{"formula": "Sr3Ga3Ge2TaO14", "sg": "P321", "case": "electrons", "xc": "HSE06 + SOC", "Seebeck coefficient at 300 K and a carrier concentration of 1e+18 cm⁻³ [μV K⁻¹]": -393, "Seebeck coefficient at 300 K and a carrier concentration of 1e+19 cm⁻³ [μV K⁻¹]": -203, "Seebeck coefficient at 300 K and a carrier concentration of 1e+20 cm⁻³ [μV K⁻¹]": -64}
{"formula": "SrZn2As2", "sg": "P-3m1", "xc": "DFT (r2SCAN)", "static dielectric constant ε_0": 18}
{"formula": "CuAu-ordered GaAs0.5P0.5", "case": "Ga 2p3/2 level", "xc": "hybrid DFT (HSE06)", "binding energy relative to the valence band maximum [eV]": 1113.65}
{"formula": "NbTe3", "sg": "Cmcm", "xc": "DFT (r2SCAN)", "median phonon energy weighted by contribution to the resistivity at 77 K [meV]": 10}
{"formula": "Ba2As6O11", "sg": "P1", "case": "holes", "xc": "HSE06 + SOC", "Seebeck coefficient at 300 K and a carrier concentration of 1e+18 cm⁻³ [μV K⁻¹]": 671, "Seebeck coefficient at 300 K and a carrier concentration of 1e+19 cm⁻³ [μV K⁻¹]": 473, "Seebeck coefficient at 300 K and a carrier concentration of 1e+20 cm⁻³ [μV K⁻¹]": 277, "Seebeck coefficient at 300 K and a carrier concentration of 1e+21 cm⁻³ [μV K⁻¹]": 92}
{"formula": "Ag2IrF6", "sg": "C2/m", "xc": "DFT (r2SCAN)", "remark": "In frozen waves, with the same functional and other k-points, the mode nearest to the one at 582i cm⁻¹ lies at 556i, so that frequency is doubtful", "K [GPa]": 58}
{"formula": "CdCrF6", "sg": "R-3", "xc": "r2SCAN+U", "Cd root mean square displacement (1D RMSD) at 0 K [angstrom]": 0.045, "Cr root mean square displacement (1D RMSD) at 0 K [angstrom]": 0.043, "F root mean square displacement (1D RMSD) at 0 K [angstrom]": 0.070}
{"formula": "YbCuSb", "sg": "P63/mmc", "xc": "DFT (r2SCAN)", "maximum phonon energy [meV]": 26}